Simulation summary

compound; space group; case; functional; remark; γ_surf [J/m^2]
Sr4MgZnN4; Cmmm; (100) surface, 8.1 Å film; PET-MAD-S 1.6+D3(BJ) (machine-learned potential); -; 0.68
RuNi; P4/mmm; (101)-oriented surface, 6.4 Å film; BLYP; doubtful: it includes the strain energy of another functional's geometry; 1.58
GeSiO₄; Cmmm; (010)-oriented surface, 15.3 Å film; LDA; doubtful: it includes the strain energy of another functional's geometry; 1.40
Mg₆SiSnGe; Imm2; (100)-oriented surface, 6.9 Å film; PET-MAD-S 1.6 (machine-learned potential); -; 0.87
Li₂PbGeS₄; I4̄2m; (100)-oriented surface, 13.0 Å film; r2SCAN; -; 0.45
L10 NiFe; -; (110)-oriented surface, 10.7 Å film; EAM (force field); -; 1.70
InGaNAs; P3m1; (11-20) surface, 5.6 Å film; PET-OMat-S (machine-learned potential); -; 0.12
ZrTi5N6; C2/m; (100) surface, 19.2 Å film; PBEsol; -; 1.77
Ni₂TlS₂; I4/mmm; (101)-oriented surface, 10.7 Å film; SevenNet-l3i5 (machine-learned potential); -; 0.16
CrAu₄; I4/m; (110)-oriented surface, 13.8 Å film; PBE; -; 1.02
η2-AlCu; -; (100)-oriented surface, 13.9 Å film; PBE; -; 1.33
epsilon-Au₃In; -; (100)-oriented surface, 7.1 Å film; PBE; doubtful: it includes the strain energy of another functional's geometry; 0.72
SnGe₂SeTe₂; P3m1; (112̄0)-oriented surface, 8.4 Å film; PBEsol; -; 0.34
Pt2GeSi; Pmn21; (100) surface, 3.6 Å film; PBEsol; -; 1.15
Hf₄ZnSn; C2/m; (010)-oriented surface, 7.3 Å film; LDA; doubtful: it includes the strain energy of another functional's geometry; 2.07
vanadium(IV) oxide(R); -; (001)-oriented surface, 4.2 Å film; PET-OMat-S (machine-learned potential); -; 1.67